intralayer Ti interstitial in free-standing monolayer 2H-WS2 | HSE06 (remark: the same atoms are lower as another defect; not checked against measurements) | binding energy of the free neutral atom to the sheet (positive if bound): -0.17 eV
F-doped silicon oxide (SiOF) with 7 at.% F (amorphous Si36F8O68 model), one H2O molecule, at the bottleneck of one cell, in a ring of 10 Si and 10 O atoms, centered 2.37 Å from the nearest atom of the unperturbed glass, shortest contact H–F 1.80 Å | r²SCAN+rVV10 (remark: the glass is a bond-switching model) | length of the hop over the barrier: 3.3 Å | largest net move of an atom of the glass in the hop over the barrier: 0.3 Å | barrier of that single hop from its shallower side (at coarser settings): 0.17 eV | barrier of that single hop from its deeper side (at coarser settings): 0.20 eV
bare Ir(111) surface, Mo atom (bonded to 2 O and 2 Cl, and to 2 Ir of the surface) of intact adsorbed MoO2Cl2, adsorption density 0.98 nm⁻² | RPBE ΔSCF on r²SCAN+rVV10 geometries (remark: not checked against measurements; partly dissociated, with a bond stretched by over 18%; at best metastable, as a reacted form is lower; less sure for a transition metal in a compound) | core-level Mo 3d5/2 binding-energy shift (relative to Mo bonded to 2 O and 2 Cl in gaseous MoO2Cl2, after adding the adsorbate-free surface's work function): -4.37 eV
Si(100)-(2×1), with one H on each dimer atom, O atom (in C5H3F6O2; bonded to H and C; donating an H bond to O) of reacted hexafluoroacetylacetone (enol) (turned into C5H3F6O2 (with H from the slab, on Si)), coverage 0.85 per nm² | PBEsol ΔSCF on r²SCAN+rVV10 geometries (remark: its lab check passed, but had no case like this; other products may be lower) | core-level O 1s binding energy (from the vacuum level of the adsorbate-free surface, calibrated to one measured line): 538.05 eV
non-crystalline HfO2, reaction Hf-O + H2 → Hf-H + H-O of one molecule with one Hf-O bond, for one 1.92 Å Hf–O bond chosen for its low-energy transition state, attacked Hf coordinated by 7 O, leaving O by 2 Hf, Hf–O–Hf angle 113° | PBE0-D3(BJ) on r²SCAN+rVV10 geometries (remark: barely checked against measurements; a learned potential made the glass; other bonds change too; probably about 0.2 eV too low, to judge by coupled cluster on molecules; the search is unsure in glasses with a metal; the attacked bond doesn't fully break; a higher saddle may lie on the way) | transition-state energy (relative to the free gas and the empty glass): 0.56 eV | activation barrier (from the molecule's lowest state beside the bond): 0.64 eV
Si in place of Hf at the head-to-tail 90° domain wall on (011) in polar orthorhombic (Pca21) HfO2, a twin that exchanges b and c, by the operation (a,c,b), charge 0, defect at (0, 0, 0) of the non-polar parent's cell, one defect per 74 Å² of wall, wall moving with oxygen staying in its cation tetrahedron | HSE06 on r²SCAN+rVV10 geometries (remark: not checked against measurements; the wall slides freely from some places; only estimated from the clean wall's barrier) | highest overall climb for the wall to pass the defect (easier direction): 0.651 eV | highest overall climb for the wall to pass the defect (harder direction): 0.654 eV
α-cristobalite SiO2(101) with 4.9 single silanols per nm², MoOCl4 adsorbed, 1.63 nm² cell, gas at 10 Pa | transition-state theory on optB88-vdW//r²SCAN+rVV10 (remark: not checked against measurements) | log10 of the equilibrium fractional coverage by the intact molecule, ignoring reactions (250 °C): -4.8
gaseous ZrCpH3, name: (cyclopentadienyl)trihydridozirconium | ωB97X-D3(BJ) | Hirshfeld charge on the Zr atom: 0.53 e | Hirshfeld charge on the cyclopentadienyl ligand: 0.06 e | Hirshfeld charge on each lone H on the central Zr: -0.20 e